Task: estimate the optB86b-vdW on r2SCAN geometries result for Au diffusing by the vacancy mechanism in hexagonal tantalum disilicide in P6₂22, No. 180 (on the Si sublattice, in a pair with one Si vacancy) (remark: not checked against measurements).
Answer: solute-vacancy binding energy (positive if they attract) 0.04 eV

Q: What does PBEsol on HSE06 geometries give for the Ni_Ga defect in β-gallium oxide in C2/m, No. 12 (charge -1, spin 1, on the Ga site with 6 O at a mean 2.00 Å, about Cs symmetry, nucleus: O with 2 Ga at 1.80 Å and 1 Ni at 2.01 Å, 2.01 Å from the atom with the most spin)?
A: The isotropic ¹⁷O hyperfine coupling a is -34.8 MHz, the axial ¹⁷O hyperfine coupling b (A∥ = a + 2b) is -4.22 MHz, the quadrupole coupling eQVzz/h of ¹⁷O is 6.67 MHz and the net spin on the atom (in its Voronoi cell) is 0.047 electrons.

Task: estimate the transition-state theory on optB88-vdW//r2SCAN+rVV10 result for the reaction Hf(OtBu)4 → C16H35HfO4* + H* (by C-H scission; Hf(OtBu)4 = tetrakis(tert-butoxo)hafnium) at a full inhibitor layer of butanethiol (bound by BuSH → C4H9S* + ½ H2; 5.7 per nm²), less one molecule per cell, on Ru (0001), bare (surface cell area 1.57 nm², p = 10 Pa) (remark: not checked against measurements; with estimated vibrations).
Answer: Arrhenius activation energy of the reaction from the adsorbed state (250 °C) 1.94 eV, log10 of the rate constant of the reaction from the adsorbed state in s⁻¹ (250 °C) -7.3, log10 of the reverse rate constant in s⁻¹ (250 °C) 9.7 and log10 of the reaction probability per collision (250 °C) -18.2

Task: estimate the optB88-vdW//rev-vdW-DF2 result for the reaction CNH₂(a) → CNH(a) + H(a) on PtSi(011), Si termination, b < a < c axis convention (remark: not checked against measurements; the surface itself rearranges).
Answer: reaction energy (each species adsorbed separately) 0.03 eV

Q: What does one-shot HSE06 on r2SCAN+rVV10 orbitals and geometries give for an isolated slab with 6 metal-atom layers built from bulk P42/nmc HfO₂ in the (101) orientation (indexed on a 3.6 × 3.6 × 5.2 Å cell, bare, doped with 1 Ta for Hf and 1 N for O per 45 Å² cell, dopants in the outermost cation layer) (remark: not checked against measurements; the doped film is only metastable)?
A: The solution energy (taking up monoclinic TaON and giving off monoclinic HfO2) is 0.169 eV per Ta.

Q: What does harmonic transition-state theory on r2SCAN+rVV10//rev-vdW-DF2 give for the reaction Ta(CH₃)₃Cl₂* + Al* → Ta(CH₃)₃Cl* + AlCl* on Al-terminated Al₃Ta(110) (remark: the same calculation in rev-vdW-DF2 missed its lab check on barriers; an adsorbed state has a lower form, perhaps behind a barrier; the path may rise further; only an estimate, as no saddle converged)?
A: The log10 of the forward rate constant in s⁻¹ (200 °C, per site at unit coverages) is 9.0, the log10 of the forward rate constant in s⁻¹ (300 °C, per site at unit coverages) is 9.3 and the log10 of the forward rate constant in s⁻¹ (400 °C, per site at unit coverages) is 9.6.

Q: What does PBE0-D3(BJ)//ωB97X-D3(BJ) give for dissociative electron attachment to gas-phase CoOI₂ yielding CoI₂⁻ + O (remark: not checked against measurements; a ground state's spin is unsure; an electronic state is unsure)?
A: The thermochemical threshold energy at 0 K is -0.86 eV.

Q: What does r2SCAN on r2SCAN+rVV10 geometries give for a freestanding (011)-oriented monoclinic HfO₂ (P21/c) thin film with a thickness of 8 cation layers (with 1 NH in place of 1 O per face in a 37 Å² surface unit cell) (remark: not checked against measurements; sensitive to the arrangement of H)?
A: The magnitude of the difference between its faces' vacuum levels is 0.01 eV.

Q: What does HSE06 on r2SCAN geometries give for an O atom (bonded to 1 In, 1 Ga and 1 Zn; 3.29 Å from the defect) at an O vacancy (charge +2; the missing O was bonded to 1 In, 1 Ga and 2 Zn; nearest metals Zn at 1.9 Å, Ga at 2.4 Å, Zn at 2.5 Å, In at 2.6 Å and Ga at 3.4 Å) in amorphous form of InGaZnO₄ (remark: such values missed their lab check; a learned potential made the glass; includes a lasting rearrangement of the glass)?
A: The quadrupole coupling C_Q of ¹⁷O is 4.06 MHz.

Q: What does r2SCAN-D4//PBE0-D3(BJ) give for the gas-phase reaction Al(N(CH3)2)2(acac) → Al(N(CH3)2)2 + acac (acac: acetylacetonate) (remark: not checked against measurements)?
A: The reaction enthalpy at 298 K is 546.8 kJ/mol.

Task: estimate the r2SCAN+rVV10 result for TiBr4 adsorbed on H-capped silicon (100)-(2×1) surface, one H on each atom of the dimers (simulation cell cross-section 1.18 nm²).
Answer: change in the cell's dipole moment on adsorption (positive if its positive end points outward) -0.02 e Å, zero-point correction to the adsorption energy 0.01 eV and harmonic entropy of adsorption (250 °C, 1 bar) -168 J/(mol K)

Task: estimate the r2SCAN+rVV10 result for a parallel bilayer of MoSe2 with its upper layer shifted 1/6 of the cell's long diagonal from AbA AbA stacking (under a vertical pressure of 1 GPa, sites lettered from the bottom, anions in capitals, AbA BcB is at 1/3) (remark: not checked against measurements).
Answer: energy (enthalpy) relative to AbA BcB stacking 65.46 meV per unit cell, interlayer spacing between the facing atomic planes 3.461 Å and electrostatic potential step (vacuum above minus below) -11.3 mV

Task: estimate the transition-state theory on HSE06-D3(BJ)//r2SCAN+rVV10 result for the reaction Mo(CO)6 → MoC6O6(NH2)* (in which the surface's Si-N bond parts, with what it took from the surface in brackets) at a full inhibitor layer of 2,2,6,6-tetramethyl-3,5-heptanedione (enol) (bound by Hthd + NH2* → C11H19O2* + NH3; 1.7 per nm²), less one molecule per cell, on NH₂/NH-terminated amorphous Si₃N₄ (4.3 NH₂/nm², 4.3 NH/nm²) (surface cell area 1.16 nm², p = 10 Pa) (remark: not checked against measurements; its edge-sharing tetrahedra may be unusually reactive; one patch of a glass that a learned potential made; the product can fall back, so it assumes a further step that takes 1 s; the reference layer relaxed to a lower form; the slab has a lower form; with estimated vibrations).
Answer: log10 of the net rate per site in s⁻¹, ignoring competing reactions (150 °C) -11.3, log10 of the net rate per site in s⁻¹, ignoring competing reactions (250 °C) -9.2 and log10 of the net rate per site in s⁻¹, ignoring competing reactions (350 °C) -8.6

Q: What does PBE0-D3(BJ)/SMD//B3LYP-D4 give for water attack on cluster-modeled SiGe (SiH₂(OH)-Ge(GeH₃)₃) with Si-Ge bond rupture in aqueous solution (direct reaction in pure water with 3 more waters included explicitly, no intermediate adduct) (remark: this method missed its lab check)?
A: The Gibbs energy of the reactant complex relative to the separated reactants (25 °C) is 11.7 kJ/mol, the Gibbs energy of the first transition state relative to the separated reactants (Si-O forms, Si-Ge breaks and H transfer, 25 °C) is 65.9 kJ/mol, the Gibbs energy of the intermediate relative to the separated reactants (with the bond broken and a new group on the center, 25 °C) is 42.3 kJ/mol, the Gibbs energy of the second transition state relative to the separated reactants (H transfer, 25 °C) is 45.0 kJ/mol and the Gibbs energy of the product complex relative to the separated reactants (25 °C) is -48.1 kJ/mol.

Q: What does HSE06 give for wurtzite GaN with Lu on 16.7% of the cation sites (stress-free, one quasi-random Ga40Lu8N48 cell) (remark: not checked against measurements)?
A: The electromechanical coupling kt² is 4.9 %.

Q: What does transition-state theory with Eckart tunneling on ωB97M-V//ωB97X-D3(BJ) give for the gas-phase reaction CoCp2 + SiH(NH2)3 → CoHCp + Si(NH2)3(cyclo[CHCHCHCHCH]) (second reactant: a molecular model of a hydride on nitride; surface modeled: silicon nitride) (remark: not checked against measurements; another of the model's groups binds in the highest saddle, which may lie too low; needs a change of spin, so may be far slower)?
A: The log10 of the reaction probability per collision (100 °C, quartet path, high-pressure limit) is -19.5, the log10 of the reaction probability per collision (200 °C, quartet path, high-pressure limit) is -16.7, the log10 of the reaction probability per collision (300 °C, quartet path, high-pressure limit) is -14.9 and the log10 of the reaction probability per collision (400 °C, quartet path, high-pressure limit) is -13.6.

Q: What does r2SCAN give for a Ga atom (bonded to 4 O; 2.70 Å from the defect) at interstitial H (charge -1; as H on metal; nearest metals Ga at 1.6 Å, Zn at 1.9 Å, Zn at 2.6 Å, Ga at 2.7 Å and Ga at 3.1 Å) in amorphous mixed oxide of indium, gallium and zinc in the atomic proportions 1:3:6 (remark: not checked against measurements; a learned potential made the glass; usually not the lowest form at this charge; without the cell's charged background, about 0.2 eV higher per unit of positive charge; with the core hole its sign may differ)?
A: The initial-state Ga 1s binding-energy shift (relative to its element's mean in the defect-free film) is -0.37 eV and the initial-state Ga 1s binding-energy shift (relative to the same atom without the defect) is -0.33 eV.

Q: What does PBEsol give for cubic iridium in Fm3̄m, No. 225 (under (001)[100] shear, all other stress components relaxed) (remark: past the first instability in r2SCAN)?
A: The true shear stress (at 12.2% shear strain) is 27.4 GPa, the true shear stress (at 14% shear strain) is 28.0 GPa, the true shear stress (at 15.8% shear strain) is 27.5 GPa and the true shear stress (at 17.5% shear strain) is 25.4 GPa.

Task: estimate the r2SCAN ΔSCF result for an In atom (neighbours O at 2.13, 2.13, 2.18, 2.21 and 2.23 Å; H at 1.86 Å; nearest metal Ga at 3.13 Å; 1.86 Å from the defect) at an O vacancy holding one H (charge -1; as H on metal; the missing O was bonded to 3 In and 1 Ga; nearest metals In at 1.6 Å, In at 1.7 Å, In at 2.5 Å, In at 3.3 Å and In at 3.4 Å) in amorphous mixed oxide of indium, gallium and zinc in the atomic proportions 4:1:1 (remark: not checked against measurements; a learned potential made the glass; it may ionize in a larger cell; metals trap two of the electrons, and in HSE06 such forms are almost never as stable as charge +1; without the cell's charged background, about 0.2 eV higher per unit of positive charge).
Answer: core-level In 3d binding-energy shift (relative to its element's mean in the defect-free film) -0.24 eV

Task: estimate the RPBE//rev-vdW-DF2 result for HN(CH₃)₂* → N(CH₃)₂* + H* on the Si-terminated NbSi₂(101̄2) surface.
Answer: activation barrier from the adsorbed reactant 1.10 eV and energy of the transition state relative to the gas-phase reactant 0.63 eV

Q: What does optB88-vdW//rev-vdW-DF2 give for Rh(CH₂CHCH₂)₂(ads) on Rh(211) (remark: the same calculation in rev-vdW-DF2 missed its lab check)?
A: The formation energy (against Rh(s), CH4(g) and H2(g)) is 3.62 eV.

Q: What does optB88-vdW//rev-vdW-DF2 give for the reaction AlH(EtCp)* → AlH* + (EtCp)* on Al/Ir-terminated IrAl(110) (remark: this method puts whole depositions too far uphill)?
A: The reaction energy (each species adsorbed separately) is -0.03 eV.

Q: What does optB86b-vdW give for a bilayer of α-In2Se3-type In2S3 (fourfold side up) on α-In2Se3-type In2S3 (fourfold side down) sliding from AbBcA BaCcB to AbBcA CbAaC stacking (sites labeled bottom to top, uppercase for anions and lowercase for cations) (remark: not checked against measurements; a layer's own planes slip at some shifts, so it may keep its form only by symmetry; sensitive to the choice of valence shells)?
A: The energy of a shear domain wall (Frenkel-Kontorova model) is 0.748 eV/nm, the energy of a tensile domain wall (Frenkel-Kontorova model) is 1.325 eV/nm and the width of a tensile domain wall (Frenkel-Kontorova model) is 6.00 nm.

Task: estimate the r2SCAN result for an ordered alloy with C on 1 of 8 As sites in GaAs in F-43m (neutral Ga8As7C cell of symmetry F-43m, in tension along [111], other stresses relaxed).
Answer: distance between the Ga-As neighbours that the load stretches most (at 12.5% tensile strain) 2.906 Å, distance between the Ga-As neighbours that the load stretches most (at 13.1% tensile strain) 2.946 Å, distance between the Ga-As neighbours that the load stretches most (at 13.8% tensile strain) 3.000 Å, distance between the Ga-As neighbours that the load stretches most (at 14.4% tensile strain) 3.060 Å and distance between the Ga-As neighbours that the load stretches most (at 15% tensile strain) 3.116 Å

Q: What does HSE06 on r2SCAN+rVV10 geometries give for Sr- and O-deficient SrTiO₃ perovskite (1 V_Sr and 1 V_O in 4 formula units) (relaxed to zero stress, lowest-energy configuration sampled, SG P1) (remark: not checked against measurements)?
A: The computed band gap is 3.7 eV.

Task: estimate the PBEsol result for V on C's site in 4H-SiC in P63mc (4H polytype, quasi-cubic (k) C site, neutral, 3 unpaired electrons, V relaxed off the site, like an interstitial beside a vacancy) (remark: from a small supercell, whose images affect the defect strongly).
Answer: distance from V to Si (the 3rd nearest Si among the neighbors of V and of its starting site) 2.21 Å, stretching force constant between V and Si (the 3rd nearest Si among the neighbors of V and of its starting site) 13.3 eV/Å², distance from V to Si (the 4th nearest Si among the neighbors of V and of its starting site) 2.91 Å and stretching force constant between V and Si (the 4th nearest Si among the neighbors of V and of its starting site) -1.5 eV/Å²

Q: What does HSE06 on r2SCAN geometries give for Cd-doped InP (F-43m, 6.1×10²⁰ cm⁻³, 3.12% of In sites substituted) (periodically arranged neutral impurities, cell dimensions from r2SCAN+rVV10 for the undoped crystal, no spin-orbit interaction) (remark: not checked against measurements)?
A: The shift of the valence band edge on doping (aligned at the host's cores) is 0.096 eV, the spectral weight kept by the valence band edge is 97 %, the share of the valence band edge on Cd is 2.0 %, the shift of the conduction band edge on doping (aligned at the host's cores) is 0.060 eV, the spectral weight kept by the conduction band edge is 99 % and the share of the conduction band edge on Cd is 0.7 %.

Q: What does ωB97M-V/SMD//B3LYP-D4 give for the fourth transition state in the aqueous cleavage of the Si-Si bond of SiHF-Si on an edge of a ten-atom cage cut from silicon and capped with H, as on a (100) face (a cluster model of silicon) by F⁻ (3 further explicit waters, etchant at 1 mol/L, associative path; at this point: H transfer)?
A: The intrinsic atomic orbital charge on the central Si is 1.33 e and the intrinsic atomic orbital charge on the leaving Si is -0.22 e.

Q: What does r2SCAN give for Ag at the Σ19 (331)[1-10] symmetric tilt grain boundary in fcc Cu (substituting for Cu, 0.9 solute atoms per nm²)?
A: The shortest Ag-Cu distance is 2.46 Å, the Bader charge of the Ag solute is -0.10 e and the expansion normal to the boundary, relative to the clean one is 0.05 Å.

Task: estimate the RPBE result for Ni diffusion along the Σ7 (321)[-111] symmetric tilt grain boundary in bcc W (remark: the same calculation in r2SCAN missed its lab check).
Answer: energy of the substitutional Ni above the most stable state of Ni there 0.00 eV and energy of the Ni interstitial or interstitialcy above the most stable state of Ni there 0.37 eV

Task: estimate the dielectric-dependent range-separated hybrid r2SCAN result for Cu_Se point defect in suspended monolayer 2H-WSe₂.
Answer: most stable charge with Fermi level in mid gap 0.00 e, highest stable charge 1 e and lowest stable charge -1 e

Task: estimate the DD-PBE0 result for one added water molecule (whole or as two hydroxyls) in amorphous In-Ga oxide (In:Ga = 1:1) (Fermi level at the conduction band minimum, against water vapour) (remark: a learned potential made the glass; not checked against measurements, and a related check on crystals missed; without dispersion).
Answer: standard deviation over sites beside voids of the formation energy (charge 0, as two hydroxyls) 0.22 eV and standard deviation over sites beside voids of the formation energy (charge 0, as a whole molecule) 0.29 eV